Simulation summary

- amorphous HfO$_2$ surface with an OH density of 6.7 nm⁻², reaction WF6 → WF5* + F*, simulation cell cross-section 1.19 nm²: HSE06-D3(BJ)//r2SCAN+rVV10 (remark: r2SCAN+rVV10 missed its lab check on barriers; a higher saddle may lie on the way; includes a rearrangement of the surface; one patch of a glass that a learned potential made; other bonds change too) activation barrier (from the adsorbed state) 0.70 eV
- LaAlSi$_2$ in No. 164, r2SCAN-optimized geometry: PBEsol + Boltzmann transport with a constant mean free path (remark: not checked against measurements) transverse orbital magnetoresistance Δρ/ρ (averaged over three axes, with field times mean free path at 100 T nm) 2.6 %, transverse orbital magnetoresistance Δρ/ρ (averaged over three axes, with field times mean free path at 1000 T nm) 81 %, longitudinal orbital magnetoresistance Δρ/ρ (averaged over three axes, with field times mean free path at 100 T nm) 2.0 %, longitudinal orbital magnetoresistance Δρ/ρ (averaged over three axes, with field times mean free path at 1000 T nm) 34 %
- surface reaction Al(CH$_3$CH(CH$_2$)CH$_3$)3I(ads) → Al(CH$_3$CH(CH$_2$)CH$_3$)3(ads) + I(ads) on Al$_3$Ti(110) with Al termination: rev-vdW-DF2 (remark: this method puts whole depositions too far uphill) reaction energy (each species adsorbed separately) -0.12 eV
- MoSi2 in I4/mmm, C11b structure, in shear on (013) along [100], other stresses relaxed: r²SCAN volume change (at 1.4% shear strain) 0.0 %, volume change (at 3.5% shear strain) 0.1 %, volume change (at 7% shear strain) 0.4 %, volume change (at 10.5% shear strain) 0.9 %, volume change (at 14% shear strain) 1.7 %, volume change (at 17.5% shear strain) 2.6 %